Simulation summary

Compound; Space group; Case; expt.; Theory; Remark; Result
Sn2BiTaO6; I4/m; -; -; SevenNet-0 (machine-learned potential); without LO-TO splitting; highest-frequency Γ mode without LO–TO splitting 732 cm⁻¹
NbWC2; Pmm2; -; -; DFT-PBEsol; -; mean atomic volume 11 Å3/atom
ordered GaTe0.25Se0.25S0.5; -; 2D sheet; -; HSE06@PBE; -; computed band gap 2.1 eV
cubic SrRuO3; Pm-3m; at 5 GPa; SrRuO3 (orthorhombic) at ambient pressure: saturation moment per atom = 0.28 μB (low temperature); DFT-PBE; -; magnetic moment per atom 0.3 μ_B/atom